[LC-ωPBE-D3(BJ)/SMD//B3LYP-D4] reaction of HF with Hf(OH)3(OHfF3) in water to give HfF4 and Hf(OH)4, undissociated molecules at 1 mol/L in pure water, no explicit solvent (remark: checked against only a few measurements; the continuum hydrates HF too weakly): Gibbs energy of reaction at 25 °C = -33.6 kJ/mol
[DLPNO-CCSD(T)/CBS//B3LYP-D4 plus ωB97M-V/SMD solvation] reaction of H2O2 with GeH(OH)(SiH3)2 in water to give H2O and GeH(OOH)(SiH3)2, undissociated molecules at 1 mol/L in pure water, no explicit solvent (remark: checked against only a few measurements): Gibbs energy of reaction at 25 °C = 1.5 kJ/mol
[DLPNO-CCSD(T)/CBS//B3LYP-D4 plus ωB97M-V/SMD solvation] reaction of H2O2 with SiF(OH)(GeH3)2 in water to give H2O and SiF(OH)(GeH3)(OGeH3), undissociated molecules at 1 mol/L in pure water, no explicit solvent (remark: checked against only a few measurements): Gibbs energy of reaction at 25 °C = -482.1 kJ/mol
[LC-ωPBE-D3(BJ)/SMD//B3LYP-D4] reaction producing In(OH)2(NH2)(H2O) plus InF3(H2O) from In(OH)2(NHInF2(H2O))(H2O) and HF in aqueous medium, undissociated molecules at 1 mol/L in pure water, no explicit solvent (remark: checked against only a few measurements; the continuum hydrates HF too weakly): Gibbs energy of reaction at 25 °C = -21.9 kJ/mol
[r2SCAN-D4/SMD//B3LYP-D4] reaction of SiH3(NH2) with H2O2 in water to give SiH2(OH)(NH2) and H2O, undissociated molecules at 1 mol/L in pure water, no explicit solvent (remark: checked against only a few measurements): Gibbs energy of reaction at 25 °C = -435.6 kJ/mol
[PBE0-D3(BJ)/SMD//B3LYP-D4] aqueous-solution reaction H3PO4 + Mo(O)2(OH)(NHMo(O)2(OH)) ⇌ P(O)(OH)2(OMo(O)2(OH)) + Mo(O)2(OH)(NH2), read left to right, undissociated molecules at 1 mol/L in pure water, no explicit solvent (remark: checked against only a few measurements): Gibbs energy of reaction at 25 °C = -52.8 kJ/mol
[ωB97M-V/C-PCM//B3LYP-D4] the aqueous reaction HCl + HfF3(NH2) → NH3 + HfF3Cl, undissociated molecules at 1 mol/L in pure water, no explicit solvent (remark: checked against only a few measurements): Gibbs energy of reaction at 25 °C = -82.4 kJ/mol
[r2SCAN-D4/SMD//B3LYP-D4] reaction of Si(CH3)2(CH2Cl)(OSiH3) with H2O in water to give Si(OH)(CH3)2(CH2Cl) and SiH3(OH), undissociated molecules at 1 mol/L in pure water, no explicit solvent (remark: checked against only a few measurements): Gibbs energy of reaction at 25 °C = 6.5 kJ/mol
[DLPNO-CCSD(T)/CBS//B3LYP-D4 plus ωB97M-V/SMD solvation] reaction of S(O)2(OH)(OOH) with SiH(OH)2(GeH3) in water to give H2SO4 and SiH(OH)2(OGeH3), undissociated molecules at 1 mol/L in pure water, no explicit solvent (remark: checked against only a few measurements): Gibbs energy of reaction at 25 °C = -501.7 kJ/mol
[ωB97M-V/C-PCM//B3LYP-D4] the aqueous reaction CH3C(O)OOH + SiH2(CH3)2 → CH3COOH + SiH(OH)(CH3)2, undissociated molecules at 1 mol/L in pure water, no explicit solvent (remark: checked against only a few measurements): Gibbs energy of reaction at 25 °C = -429.1 kJ/mol
[PBE0-D3(BJ)/SMD//B3LYP-D4] reaction of HF with Hf(OH)3(NHHfF3) in water to give HfF4 and Hf(OH)3(NH2), undissociated molecules at 1 mol/L in pure water, no explicit solvent (remark: checked against only a few measurements; the continuum hydrates HF too weakly): Gibbs energy of reaction at 25 °C = -94.6 kJ/mol
[PBE0-D3(BJ)/SMD//B3LYP-D4] formation of SiF4 and Al(OH)3(H2O) from HF and SiF3(OAl(OH)2(H2O)) in an aqueous medium, undissociated molecules at 1 mol/L in pure water, no explicit solvent (remark: checked against only a few measurements; the continuum hydrates HF too weakly): Gibbs energy of reaction at 25 °C = 17.3 kJ/mol
[LC-ωPBE-D3(BJ)/SMD//B3LYP-D4] reaction of NH2OH with SiF2(OH)(CH2SiH3) in water to give SiH3(CH3) and SiF2(OH)(ONH2), undissociated molecules at 1 mol/L in pure water, no explicit solvent (remark: checked against only a few measurements): Gibbs energy of reaction at 25 °C = -60.9 kJ/mol